Calculated properties

Calculations on Zr(C₂H₅)Cl₃_ads + H_ads → ZrCl₃_ads + C₂H₆_ads on the Al-terminated D023-ZrAl₃(110) surface with harmonic transition-state theory on rev-vdW-DF2 (remark: this method missed its lab check on barriers; the saddle is only one stage's, and another may be higher; DFT didn't follow the whole path) yield a common logarithm of the rate constant of the forward reaction in s⁻¹ per site, at 200 °C and unit coverages of 4.8, a common logarithm of the rate constant of the forward reaction in s⁻¹ per site, at 300 °C and unit coverages of 6.4, a common logarithm of the rate constant of the forward reaction in s⁻¹ per site, at 400 °C and unit coverages of 7.5 and a log10 of the reverse reaction rate per site in s⁻¹ at unit coverages and 300 °C of 6.8.
Calculations on bond scission in Al(CH₃)₂Cl* giving Al(CH₃)Cl* and CH₃* on the Al-terminated (110) facet of Al₃Ta bearing 17.2 Al adatoms per nm² (periodic surface cell of 1.4 square nanometres) with harmonic transition-state theory on RPBE//rev-vdW-DF2 (remark: may be too fast, as any rise to the separated fragments isn't counted) yield a lg(k_fwd/s⁻¹) at 200 °C of 7.3, a lg(k_fwd/s⁻¹) at 300 °C of 8.1, a lg(k_fwd/s⁻¹) at 400 °C of 8.6 and a base-10 logarithm of the reactive sticking coefficient at 300 °C of -7.7.
With harmonic transition-state theory on RPBE//rev-vdW-DF2, we obtain for the reaction Ni(iPr-amd)2* → Ni(iPr-amd)* + iPr-amd* on Al/Ni-terminated NiAl(110) precovered with 7.3 CH3 per nm² (1.64 nm² cell, iPr-amd: N,N'-diisopropylacetamidinate) (remark: the barrier may be too high, as the path starts above the reactants' lowest state; only an estimate, as no saddle converged; may be too fast, as any rise to the separated fragments isn't counted; the reactant is unbound in this method, so this means little) a lg(k_fwd/s⁻¹) at 200 °C of -27.4, a lg(k_fwd/s⁻¹) at 300 °C of -20.6 and a lg(k_fwd/s⁻¹) at 400 °C of -15.8.
With harmonic transition-state theory on RPBE//rev-vdW-DF2, we obtain for O₂* → 2 O* on CH₃-precovered Ru(0001) (5.9 CH₃/nm²) (periodic surface cell of 1.02 square nanometres) (remark: an adsorbed state may be short-lived) a lg(k_fwd/s⁻¹) at 200 °C of 12.5, a lg(k_fwd/s⁻¹) at 300 °C of 12.6 and a lg(k_fwd/s⁻¹) at 400 °C of 12.6.
With harmonic transition-state theory on optB88-vdW//rev-vdW-DF2, we obtain for the conversion of adsorbed CCHCH₂CHCCH₂CH₂CO and adsorbed oxygen into adsorbed CCHCH₂CHCCHCH₂CO and adsorbed OH on Pt(111) (remark: the same calculation in rev-vdW-DF2 missed its lab check on barriers) a common logarithm of the rate constant of the forward reaction in s⁻¹ per site, at 200 °C and unit coverages of -0.8, a common logarithm of the rate constant of the forward reaction in s⁻¹ per site, at 300 °C and unit coverages of 1.7, a common logarithm of the rate constant of the forward reaction in s⁻¹ per site, at 400 °C and unit coverages of 3.5 and a log10 of the reverse reaction rate per site in s⁻¹ at unit coverages and 300 °C of 2.1.
Calculations on Hf(NH)F₄* → HfF₄* + NH* on Hf/N-terminated HfN(100) with harmonic transition-state theory on RPBE//rev-vdW-DF2 yield a lg(k_fwd/s⁻¹) at 200 °C of -12.7, a lg(k_fwd/s⁻¹) at 300 °C of -8.3, a lg(k_fwd/s⁻¹) at 400 °C of -5.1 and a log10 of the reverse reaction rate per site in s⁻¹ at unit coverages and 300 °C of 6.7.
Calculations on the reaction RhHF5* + H* → RhF5* + H2* on Rh(111) with harmonic transition-state theory on RPBE//rev-vdW-DF2 (remark: the path's real top is probably higher; probably too high; only an estimate, as no saddle converged) yield a common logarithm of the rate constant of the forward reaction in s⁻¹ per site, at 200 °C and unit coverages of 13.0, a common logarithm of the rate constant of the forward reaction in s⁻¹ per site, at 300 °C and unit coverages of 13.1, a common logarithm of the rate constant of the forward reaction in s⁻¹ per site, at 400 °C and unit coverages of 13.1 and a log10 of the reverse reaction rate per site in s⁻¹ at unit coverages and 300 °C of 8.8.
Calculations on the reaction CH3O* → CH3* + O* on Si/Ti-terminated C54-TiSi2(131) (axes a < b < c) with harmonic transition-state theory on rev-vdW-DF2 (remark: this method missed its lab check on barriers) yield a lg(k_fwd/s⁻¹) at 200 °C of -2.2, a lg(k_fwd/s⁻¹) at 300 °C of 0.3, a lg(k_fwd/s⁻¹) at 400 °C of 2.0 and a log10 of the reverse reaction rate per site in s⁻¹ at unit coverages and 300 °C of -8.5.